Calculated properties

A neutral Sr vacancy (site 1 of 2) in NaSr2LaS4 (space group P2/m) (32-atom cell, from the pure elements) was studied in DFT (PBEsol), where its ΔE_f equals 7.01 eV.
the HfRhPdSn(1 1 0) surface (space group F-43m) (film 4.6 angstroms in thickness) was studied in HSE06 hybrid DFT, where its N(E) within ~0.2 eV of E_F equals 0.522 states/eV per atom.
the MgS2(0 0 1) surface (space group Pa-3) (film 9.1 angstroms in thickness) was studied in r2SCAN meta-GGA, where its calculated bandgap equals 2.75 eV.
A 2D form of BiTe2Br4 (space group P-1) (N = 2 layers) was studied in r2SCAN+D3(BJ), where its valence band maximum below the vacuum level equals 6.78 eV.
Within optB88-vdW, RuAl2 (space group Fddd) is found to have a calculated ε(lowest unoccupied) − ε(highest occupied) of 0.101 eV.
A slab cut parallel to the (110) plane of TiFe2Rh (t ≈ 8 Å, outermost Fe atoms replaced with Co) was studied in DFT (PBEsol), where its workfunction equals 4.48 eV.
Within DFT (PBEsol), molybdenum replacing niobium in NbAsTe (space group C2/m) (on 1 of 10 sublattice sites) is found to have an energy of substitution of 1.26 eV.
Within SevenNet-l3i5 (machine-learned potential), Cr4Co3IrC2 (space group Cm) is found to have a bulk elastic modulus of 227 GPa.